DFT results

Q: What does r2SCAN give for Sr2La4Bi3O4Te (P4/mmm)?
A: The D_calc is 6.84 g cm⁻³, the decomposition energy ΔE_d (compound minus competing phases) is 50 meV per atom, the E_coh per atom is 5.32 eV/atom and the D(E_F) is 0.18 per eV per atom.